tetragonal HfNbN₂ in P4/mmm, #123 / DFT (PBEsol) / mean atomic volume 10.9 A^3/atom
trigonal ZrSeTe in P3m1, #156 / PBE+D3(BJ) / mean atomic volume 26.2 A^3/atom